| Crystal | Space group | Theory | Result |
|---|---|---|---|
| Fe3Co5 | Pmm2 | MACE-MPA-0 (machine-learned potential) | shear modulus (Hill average) 79.44 GPa; Young's modulus (Hill average) 210.7 GPa; Poisson's ratio (Hill average) 0.326; longitudinal speed of sound in a polycrystal 6.077 km/s; transverse speed of sound in a polycrystal 3.088 km/s; elastic Debye temperature 456.3 K |
| CrMoN₂ | P3m1 | MACE-MPA-0 (machine-learned potential) | shear modulus (Hill average) 171.3 GPa; Young's modulus (Hill average) 444.4 GPa; elastic constant C11 564.8 GPa; elastic constant C12 238.4 GPa; elastic constant C13 240.7 GPa; elastic constant C33 745.3 GPa |
| Pt4Zn3Ge3 | P2/m | PET-OMAD-S (machine-learned potential) | shear modulus (Hill average) 40.94 GPa; Young's modulus (Hill average) 112.2 GPa |
| MgZn₃O₄ | P3m1 | PBE | shear modulus (Hill average) 43.09 GPa; Young's modulus (Hill average) 116.0 GPa; elastic constant C11 188.8 GPa; elastic constant C12 103.4 GPa; elastic constant C13 88.92 GPa |
| rock-salt YN | Fm3̄m | SevenNet-l3i5 (machine-learned potential) | shear modulus (Hill average) 105.9 GPa; Young's modulus (Hill average) 258.9 GPa; elastic constant C11 285.4 GPa; elastic constant C12 90.13 GPa; elastic constant C44 111.9 GPa; Poisson's ratio (Hill average) 0.222 |
| Ti₃SiSe₈ | C2/m | SevenNet-0 (machine-learned potential) | shear modulus (Hill average) 28.15 GPa; Young's modulus (Hill average) 68.20 GPa |
| wurtzite MgTe | - | PBE | shear modulus (Hill average) 12.08 GPa; Young's modulus (Hill average) 32.42 GPa; elastic constant C11 51.43 GPa; elastic constant C12 27.98 GPa; elastic constant C13 23.19 GPa |
| Cs2Sn4Cl5Br5 | Cm | PBE | shear modulus (Hill average) 4.97 GPa; Young's modulus (Hill average) 12.04 GPa; Poisson's ratio (Hill average) 0.212; longitudinal speed of sound in a polycrystal 1.901 km/s; transverse speed of sound in a polycrystal 1.149 km/s |